With TM, we obtain for TaHf4N4 (#87) a density of states within about 0.2 eV of the Fermi level of 0.282 states/eV per atom.

Calculations on TiGaCl6 (R-3) with DFT-HSE06 yield a density of states within about 0.2 eV of the Fermi level of 0.223 states/eV per atom, a shear modulus (Hill average) of 23.89 GPa, a Young's modulus (Hill average) of 54.68 GPa, an elastic constant C11 of 48.92 GPa, an elastic constant C12 of 1.62 GPa and an elastic constant C13 of 17.48 GPa.

Calculations on LaSb2 (#65) with DFT-PBEsol yield a density of states within about 0.2 eV of the Fermi level of 0.546 states/eV per atom.

With DFT-r2SCAN, we obtain for SnCuAu2 (#225) a density of states within about 0.2 eV of the Fermi level of 0.257 states/eV per atom and a mean Fermi velocity of 9.742 10⁵ m/s.